half-Heusler YNiBi [F-43m] (+2% biaxial strain in the (001) plane) was studied in r2SCAN (remark: without LO-TO splitting), where its highest optical phonon frequency at Γ equals 177 cm⁻¹. MnCrIr2 [P2/m] was studied in PET-OMat-S (machine-learned potential) (remark: without LO-TO splitting), where its highest optical phonon frequency at Γ equals 263 cm⁻¹. Ti3GaN2 [P63/mmc] was studied in MACE-MPA-0 (machine-learned potential) (remark: without LO-TO splitting), where its highest optical phonon frequency at Γ equals 543 cm⁻¹. Within PBEsol, Ba2CoNiSb2 [P-6m2] (remark: without LO-TO splitting) is found to have a highest optical phonon frequency at Γ of 225 cm⁻¹.